[r2SCAN meta-GGA] Ga4PAsSb2 (space group #25) (remark: without LO-TO splitting): highest zone-center phonon frequency = 331 cm-1
[DFT (PBEsol)] AlB7N8 (space group P3m1) (remark: without LO-TO splitting): highest zone-center phonon frequency = 1256 cm-1
[r2SCAN meta-GGA] cristobalite-type PNO (space group #24) (remark: without LO-TO splitting): highest zone-center phonon frequency = 1293 cm-1
[DFT (PBEsol)] MgB2GeN4 (space group I-42m), at 16 GPa (remark: without LO-TO splitting): highest zone-center phonon frequency = 976 cm-1